{"formula": "reaction Ru(cymene)(tmm)* → Ru(CH2C(CH)CH2)(cymene)* + H* on Ru(0001) precovered with 3.8 NH per nm²", "case": "1.59 nm² cell, cymene: p-cymene, tmm: trimethylenemethane", "xc": "r²SCAN+rVV10//rev-vdW-DF2", "remark": "the same calculation in rev-vdW-DF2 missed its lab check on clean surfaces' barriers", "forward barrier Ea,fwd, referenced to the adsorbed reactant [eV]": 0.64}
{"formula": "dissociation of adsorbed HCOOH into adsorbed COOH and H on Rh(211) at an EtCp precoverage of 1.7 nm⁻²", "case": "A = 1.78 nm²", "xc": "rev-vdW-DF2", "remark": "this method missed its lab check on clean surfaces' barriers", "forward barrier Ea,fwd, referenced to the adsorbed reactant [eV]": 0.16, "activation barrier for the back reaction starting from separately adsorbed products [eV]": 0.82}